Simulation summary

4H-SiC, Ga<sub>Si</sub>–Ga<sub>Si</sub> pair, lowest formation energy configuration for each q
functional: HSE06 hybrid DFT
remark: the pair may not be bound; not checked against measurements
formation energy relative to the unstrained crystal at -1.5% hydrostatic volume strain, charge -2, Fermi energy at the valence band edge: 207 meV
formation energy relative to the unstrained crystal at +1.5% hydrostatic volume strain, charge -2, Fermi energy at the valence band edge: -205 meV
formation energy at -2% (001) biaxial strain relative to the unstrained crystal, charge state -2, Fermi level at the valence band maximum: 338 meV
formation energy at +2% (001) biaxial strain relative to the unstrained crystal, charge state -2, Fermi level at the valence band maximum: -677 meV
ΔE<sub>form</sub> (-1% strain, uniaxial stress ∥ [100], q = -2, E<sub>F</sub> at VBM, most stable orientation): -43 meV
ΔE<sub>form</sub> (+1% strain, uniaxial stress ∥ [100], q = -2, E<sub>F</sub> at VBM, most stable orientation): -174 meV

monoclinic Ga<sub>2</sub>O<sub>3</sub>, O<sub>i</sub>–S<sub>O</sub> pair, lowest formation energy configuration for each q
functional: HSE06 hybrid DFT
remark: not checked against measurements
change in defect formation energy at -1.5% volumetric strain under hydrostatic deformation, charge state 0: 344 meV
change in defect formation energy at +1.5% volumetric strain under hydrostatic deformation, charge state 0: -332 meV
E<sub>form</sub>(ε<sub>biax</sub> = -2%) − E<sub>form</sub>(ε<sub>biax</sub> = 0), (001) plane, q = 0: 487 meV
E<sub>form</sub>(ε<sub>biax</sub> = +2%) − E<sub>form</sub>(ε<sub>biax</sub> = 0), (001) plane, q = 0: -439 meV
formation energy relative to the unstrained crystal at -1% strain under [100] uniaxial stress, defect charge 0: 36 meV
formation energy relative to the unstrained crystal at +1% strain under [100] uniaxial stress, defect charge 0: -27 meV

cubic BAs (space group F-43m, No. 216), Si<sub>B</sub>–As<sub>B</sub> pair, lowest formation energy configuration for each q
functional: HSE06 hybrid DFT
remark: the pair may not be bound; not checked against measurements
formation energy relative to the unstrained crystal at -1.5% hydrostatic volume strain, charge +1, Fermi energy at the valence band edge: 436 meV
formation energy relative to the unstrained crystal at +1.5% hydrostatic volume strain, charge +1, Fermi energy at the valence band edge: -425 meV
ΔE<sub>form</sub> (-1% strain, uniaxial stress ∥ [110], q = +1, E<sub>F</sub> at VBM, most stable orientation): 249 meV

o-HfO<sub>2</sub> (space group Pca2<sub>1</sub>, No. 29), Ti<sub>Hf</sub>–Mg<sub>Hf</sub> pair, lowest formation energy configuration for each q
functional: HSE06 hybrid DFT
remark: the pair may not be bound; the supercell may bias an open shell's anisotropy; not checked against measurements
formation energy relative to the unstrained crystal at -1.5% hydrostatic volume strain, charge -3, Fermi energy at the valence band edge: 71 meV
formation energy relative to the unstrained crystal at +1.5% hydrostatic volume strain, charge -3, Fermi energy at the valence band edge: -78 meV
formation energy at -2% (001) biaxial strain relative to the unstrained crystal, charge state -3, Fermi level at the valence band maximum: -67 meV
formation energy at +2% (001) biaxial strain relative to the unstrained crystal, charge state -3, Fermi level at the valence band maximum: -118 meV
ΔE<sub>f</sub> (q = -3, E<sub>F</sub> = E<sub>VBM</sub>) at -1% strain under uniaxial stress along [100]: -45 meV
ΔE<sub>f</sub> (q = -3, E<sub>F</sub> = E<sub>VBM</sub>) at +1% strain under uniaxial stress along [100]: 32 meV

diamond cubic Si, Se<sub>Si</sub>–Al<sub>Si</sub> pair, lowest formation energy configuration for each q
functional: HSE06 hybrid DFT
formation energy relative to the unstrained crystal at -1.5% hydrostatic volume strain, charge +1, Fermi energy at the valence band edge: 86 meV
formation energy relative to the unstrained crystal at +1.5% hydrostatic volume strain, charge +1, Fermi energy at the valence band edge: -85 meV
change in defect formation energy at -2% biaxial strain in the (001) plane, most favorable orientation, charge state +1, Fermi level at the VBM: 226 meV
change in defect formation energy at +2% biaxial strain in the (001) plane, most favorable orientation, charge state +1, Fermi level at the VBM: 13 meV
ΔE<sub>form</sub> (-1% strain, uniaxial stress ∥ [110], q = +1, E<sub>F</sub> at VBM, most stable orientation): 101 meV
ΔE<sub>form</sub> (+1% strain, uniaxial stress ∥ [110], q = +1, E<sub>F</sub> at VBM, most stable orientation): 0 meV

alpha-Al<sub>2</sub>O<sub>3</sub> (space group R-3c, No. 167), Cu<sub>i</sub>–C<sub>O</sub> pair, lowest formation energy configuration for each q
functional: HSE06 hybrid DFT
remark: the supercell may bias an open shell's anisotropy; not checked against measurements
change in defect formation energy at -1.5% volumetric strain under hydrostatic deformation, charge state 0: 387 meV
change in defect formation energy at +1.5% volumetric strain under hydrostatic deformation, charge state 0: -378 meV
E<sub>form</sub>(ε<sub>biax</sub> = -2%) − E<sub>form</sub>(ε<sub>biax</sub> = 0), (001) plane, q = 0: 556 meV
E<sub>form</sub>(ε<sub>biax</sub> = +2%) − E<sub>form</sub>(ε<sub>biax</sub> = 0), (001) plane, q = 0: -521 meV
E<sub>form</sub>(ε = -1%) − E<sub>form</sub>(ε = 0), uniaxial σ ∥ [100], q = 0, lowest-energy orientation: 71 meV
E<sub>form</sub>(ε = +1%) − E<sub>form</sub>(ε = 0), uniaxial σ ∥ [100], q = 0, lowest-energy orientation: -114 meV

baddeleyite (ZrO<sub>2</sub>), v<sub>O</sub>–La<sub>Zr</sub> pair, lowest formation energy configuration for each q
functional: HSE06 hybrid DFT
remark: the supercell may bias an open shell's anisotropy; not checked against measurements
change in defect formation energy at -1.5% volumetric strain under hydrostatic deformation, charge state 0: 140 meV
change in defect formation energy at +1.5% volumetric strain under hydrostatic deformation, charge state 0: -153 meV
E<sub>form</sub>(ε<sub>biax</sub> = -2%) − E<sub>form</sub>(ε<sub>biax</sub> = 0), (001) plane, q = 0: 246 meV
E<sub>form</sub>(ε<sub>biax</sub> = +2%) − E<sub>form</sub>(ε<sub>biax</sub> = 0), (001) plane, q = 0: -288 meV
formation energy relative to the unstrained crystal at -1% strain under [100] uniaxial stress, defect charge 0: 34 meV
formation energy relative to the unstrained crystal at +1% strain under [100] uniaxial stress, defect charge 0: -43 meV

rock salt MgO, Li<sub>Mg</sub>–Ga<sub>Mg</sub> pair, lowest formation energy configuration for each q
functional: HSE06 hybrid DFT
remark: not checked against measurements
change in defect formation energy at -1.5% volumetric strain under hydrostatic deformation, charge state 0: -33 meV
change in defect formation energy at +1.5% volumetric strain under hydrostatic deformation, charge state 0: 30 meV
change in defect formation energy at -2% biaxial strain in the (001) plane, most favorable orientation, charge state 0: -91 meV
change in defect formation energy at +2% biaxial strain in the (001) plane, most favorable orientation, charge state 0: 31 meV
E<sub>form</sub>(ε = -1%) − E<sub>form</sub>(ε = 0), uniaxial σ ∥ [110], q = 0, lowest-energy orientation: -22 meV
E<sub>form</sub>(ε = +1%) − E<sub>form</sub>(ε = 0), uniaxial σ ∥ [110], q = 0, lowest-energy orientation: 10 meV

HfZrO<sub>4</sub> (space group Pc, No. 7), Sr<sub>Hf</sub>–Sc<sub>Hf</sub> pair, ordered alloy, ground-state structure in each charge state
functional: HSE06 hybrid DFT
remark: not checked against measurements
formation energy relative to the unstrained crystal at -1.5% hydrostatic volume strain, charge -1, Fermi energy at the valence band edge: 284 meV
formation energy relative to the unstrained crystal at +1.5% hydrostatic volume strain, charge -1, Fermi energy at the valence band edge: -280 meV
formation energy at -2% (001) biaxial strain relative to the unstrained crystal, charge state -1, Fermi level at the valence band maximum: 320 meV
formation energy at +2% (001) biaxial strain relative to the unstrained crystal, charge state -1, Fermi level at the valence band maximum: -351 meV
ΔE<sub>f</sub> (q = -1, E<sub>F</sub> = E<sub>VBM</sub>) at -1% strain under uniaxial stress along [100]: 60 meV
ΔE<sub>f</sub> (q = -1, E<sub>F</sub> = E<sub>VBM</sub>) at +1% strain under uniaxial stress along [100]: -66 meV

wurtzite GaN, Sn<sub>Ga</sub>–F<sub>N</sub> pair, lowest formation energy configuration for each q
functional: HSE06 hybrid DFT
remark: the pair may not be bound; not checked against measurements
formation energy relative to the unstrained crystal at -1.5% hydrostatic volume strain, charge +3, Fermi energy at the valence band edge: 274 meV
formation energy relative to the unstrained crystal at +1.5% hydrostatic volume strain, charge +3, Fermi energy at the valence band edge: -270 meV
formation energy at -2% (001) biaxial strain relative to the unstrained crystal, charge state +3, Fermi level at the valence band maximum: 848 meV
formation energy at +2% (001) biaxial strain relative to the unstrained crystal, charge state +3, Fermi level at the valence band maximum: -444 meV
ΔE<sub>form</sub> (-1% strain, uniaxial stress ∥ [100], q = +3, E<sub>F</sub> at VBM, most stable orientation): 254 meV
ΔE<sub>form</sub> (+1% strain, uniaxial stress ∥ [100], q = +3, E<sub>F</sub> at VBM, most stable orientation): -39 meV

BN (space group F-43m), Si on B's site next to a vacancy of N, in its lowest form at each charge
functional: HSE06 hybrid DFT
remark: not checked against measurements
formation energy relative to the unstrained crystal at -1.5% hydrostatic volume strain, charge +1, Fermi energy at the valence band edge: 139 meV
formation energy relative to the unstrained crystal at +1.5% hydrostatic volume strain, charge +1, Fermi energy at the valence band edge: -142 meV
change in defect formation energy at -2% biaxial strain in the (001) plane, most favorable orientation, charge state +1, Fermi level at the VBM: 213 meV
change in defect formation energy at +2% biaxial strain in the (001) plane, most favorable orientation, charge state +1, Fermi level at the VBM: -252 meV
ΔE<sub>form</sub> (-1% strain, uniaxial stress ∥ [110], q = +1, E<sub>F</sub> at VBM, most stable orientation): 30 meV
ΔE<sub>form</sub> (+1% strain, uniaxial stress ∥ [110], q = +1, E<sub>F</sub> at VBM, most stable orientation): -137 meV

low quartz (SiO<sub>2</sub>), K<sub>i</sub>–Zr<sub>Si</sub> pair, lowest formation energy configuration for each q
functional: HSE06 hybrid DFT
remark: depends on the cell's size; not checked against measurements
formation energy relative to the unstrained crystal at -1.5% hydrostatic volume strain, charge +1, Fermi energy at the valence band edge: 156 meV
formation energy at -2% (001) biaxial strain relative to the unstrained crystal, charge state +1, Fermi level at the valence band maximum: 424 meV
ΔE<sub>form</sub> (-1% strain, uniaxial stress ∥ [100], q = +1, E<sub>F</sub> at VBM, most stable orientation): 29 meV

rutile GeO<sub>2</sub> (space group P4<sub>2</sub>/mnm, No. 136), Ga<sub>Ge</sub>–Al<sub>Ge</sub> pair, lowest formation energy configuration for each q
functional: HSE06 hybrid DFT
remark: the supercell may bias an open shell's anisotropy; not checked against measurements
change in defect formation energy at -1.5% volumetric strain under hydrostatic deformation, charge state 0: 94 meV
change in defect formation energy at +1.5% volumetric strain under hydrostatic deformation, charge state 0: -95 meV
E<sub>form</sub>(ε<sub>biax</sub> = -2%) − E<sub>form</sub>(ε<sub>biax</sub> = 0), (001) plane, q = 0: 149 meV
E<sub>form</sub>(ε<sub>biax</sub> = +2%) − E<sub>form</sub>(ε<sub>biax</sub> = 0), (001) plane, q = 0: -122 meV
formation energy relative to the unstrained crystal at -1% strain under [100] uniaxial stress, defect charge 0: 17 meV
formation energy relative to the unstrained crystal at +1% strain under [100] uniaxial stress, defect charge 0: -20 meV

bixbyite In<sub>2</sub>O<sub>3</sub>, O<sub>i</sub>–Ga<sub>In</sub> pair, lowest formation energy configuration for each q
functional: HSE06 hybrid DFT
remark: the supercell may bias an open shell's anisotropy; not checked against measurements
formation energy relative to the unstrained crystal at -1.5% hydrostatic volume strain, charge +1, Fermi energy at the valence band edge: 24 meV
formation energy relative to the unstrained crystal at +1.5% hydrostatic volume strain, charge +1, Fermi energy at the valence band edge: -27 meV
change in defect formation energy at -2% biaxial strain in the (001) plane, most favorable orientation, charge state +1, Fermi level at the VBM: -11 meV
change in defect formation energy at +2% biaxial strain in the (001) plane, most favorable orientation, charge state +1, Fermi level at the VBM: -52 meV
ΔE<sub>form</sub> (-1% strain, uniaxial stress ∥ [110], q = +1, E<sub>F</sub> at VBM, most stable orientation): -30 meV
ΔE<sub>form</sub> (+1% strain, uniaxial stress ∥ [110], q = +1, E<sub>F</sub> at VBM, most stable orientation): -56 meV